crystal & space group & method & formation energy [eV per atom] \\
\hline
MgSiAsP & I212121 & r2SCAN & -0.47 \\